First-principles data

C4Si3Ti [P3m1, #156], at 7.5 GPa
functional: HSE06 hybrid DFT
calculated band gap: 1.74 eV